Task: estimate the HSE06 result for Al8P3Sb5 (P3m1) (on the lattice of Ga8P3Sb5).
Answer: theoretical Eg 0.69 eV

Task: estimate the r2SCAN result for magnesium peroxide (MgO2) (Pa-3, no. 205).
Answer: volume 9.4 Å^3/atom

Task: estimate the r2SCAN result for PtCu (C2, no. 5) (-3.6% isotropic strain within the (100) plane).
Answer: length of lattice vector a 9.558 Å, b-axis length 5.191 Å, lattice constant c 4.436 Å, density ρ 16.41 g cm⁻³, average nearest-neighbour interatomic distance 2.542 Å and shortest center-to-vertex distance in the Cu coordination polyhedron 2.525 Å
When unstrained PtCu (hongshiite, R-3m) is measured, the density is 15.75 g/cm³.

Task: estimate the PBEsol result for VCoGe2 (P4/nmm, no. 129) (+1% isotropic strain within the (001) plane).
Answer: average DOS within approximately ±0.2 eV of the Fermi level 0.758 states/eV per atom, strain energy per atom 2.657 meV per atom and mean biaxial stress (tension positive) 3.134 GPa